Simulation summary

Q: What does SCAN give for cubic ordered K<sub>0.5</sub>Na<sub>1.5</sub>O (space group Pn-3m)?
A: The computed bandgap is 1.98 eV.

Task: estimate the DFT-PBEsol result for B32 LiGa (ε<sub>biax</sub> = -2% in the (001) plane) (remark: doubtful).
Answer: average nearest-neighbour interatomic distance 2.648 Å, shortest center-to-vertex distance in the Ga coordination polyhedron 2.648 Å, maximum first-shell bond length around gallium 2.648 Å and ε<sub>⊥</sub> (normal to the (001) plane) 2.169 %

Task: estimate the PET-OMat-S (machine-learned potential) result for tetragonal Ga<sub>3</sub>NP<sub>2</sub> (space group I-4m2).
Answer: direction-averaged lattice contribution to the thermal conductivity at 300 K 27.46 W/mK, κ<sub>L</sub> perpendicular to c at 300 K 29.02 W/mK and mean phonon thermal conductivity κ<sub>ph</sub> at 300 K, excluding phonon-isotope scattering 28.21 W/mK

Q: What does DFT (LDA) give for InAl3As4 (space group R3m)?
A: The average volume per atom is 23.5 A^3/atom.

Q: What does MS2 give for tetragonal GaBP<sub>2</sub> (space group P-4m2)?
A: The hole eff. mass (directional harmonic avg.) is 0.297 m0.

Measurements on V (bcc, Im-3m) at ambient pressure find an electron–phonon coupling constant of 0.6.
Task: estimate the DFT-PBEsol result for body-centered cubic vanadium (at 8 gigapascals) (remark: doubtful).
Answer: λ 1.490

Q: What does DFT-PBE give for hexagonal AlTi (space group P6<sub>3</sub>/mmc)?
A: The average volume per atom is 16.8 A^3/atom.

Task: estimate the PBE+D3(BJ) result for 1T-SnSSe (ε<sub>biax</sub> = +1% in the (0001) plane).
Answer: average volume per atom 24.2 A^3/atom

Task: estimate the PBE+rVV10L result for rhombohedral ordered GeS<sub>0.5</sub>Te<sub>0.5</sub> (space group R3m) (ε<sub>biax</sub> = +1.5% in the (0001) plane).
Answer: hole eff. mass (directional harmonic avg.) 0.161 m0

Q: What does DFT-PBEsol give for rhombohedral CaCd (space group R-3m)?
A: The average volume per atom is 26.8 A^3/atom.

Q: What does PET-OMAD-S (machine-learned potential) give for cubic TiAu<sub>2</sub>In (space group Fm-3m) (remark: without LO-TO splitting)?
A: The highest-frequency Γ mode without LO–TO splitting is 150 cm^-1.

Q: What does DFT-r2SCAN give for trigonal ordered In<sub>0.5</sub>Al<sub>0.5</sub>P<sub>0.5</sub>Sb<sub>0.5</sub> (space group P3m1) (remark: doubtful: it includes the strain energy of another functional's geometry)?
A: The formation enthalpy is -0.34 eV/atom.